## hydroxylated monoclinic ZrO₂(1̄11) surface (4.5 bridging OH/nm²), surface Zr atom (bonded to 6 O, and to N of the adsorbate; 1.5 Å below the adsorbate-free surface's top heavy atom) beside the adsorbed product of the step O-Zr(C5H5)(NMe2)2* → O-ZrH(C5H5)(NMe2)* + MeN=CH2 (earlier: ZrCp(NMe2)3 binds at O-H and loses NMe2 as HNMe2), coverage = 0.75/nm2
PBEsol ΔSCF on r2SCAN+rVV10 geometries results
remark: its lab check passed, but had no case like this; its calibration, in a metal, may not carry over; the product may have lower forms; less sure for a transition metal in a compound
binding energy Eb of the zirconium 3d5/2 level with respect to the vacuum level of the surface without adsorbates (calibrated to one measured line): 185.71 eV